Simulation summary

Ca2ScMnBi4 (P-4m2, No. 115) was studied in r²SCAN, where its magnetization M equals 0.49 Bohr magnetons per atom.
Pt7FeNi8 (Fmmm, No. 69) was studied in r2SCAN+rVV10, where its magnetization M equals 0.79 Bohr magnetons per atom.
Within r²SCAN, Sr3CaFe4O8 (Pmmm) is found to have a magnetization M of 0.00 Bohr magnetons per atom.
Pb2FeTaO6 (lead iron tantalate) (Pmm2, No. 25) (at 1.5 GPa) was studied in GGA-PBEsol, where its magnetization M equals 0.45 Bohr magnetons per atom.
CrCl2 (chromium(II) chloride) (Pnn2, No. 34) was studied in GGA-PBEsol, where its magnetization M equals 0.00 Bohr magnetons per atom.
Within LAK, FeNiF4 (Cmmm, No. 65) is found to have a magnetization M of 1.00 Bohr magnetons per atom.
Ge2V2Te5 (P-3m1, No. 164) (ordered, space group P-3m1, 43% unlike pairs) was studied in rVV10, where its magnetization M equals 0.48 Bohr magnetons per atom.
Within revPBE, MnPt2CoB2 (Cm) is found to have a magnetization M of 0.71 Bohr magnetons per atom.